{"formula": "Ge3As4", "sg": "P63", "xc": "SevenNet-0 (machine-learned potential)", "formation enthalpy [eV atom⁻¹]": 0.13}
{"formula": "MnRh", "sg": "Pm-3m", "xc": "DFT-PBE", "net spin moment [Bohr magnetons per atom]": 2.04}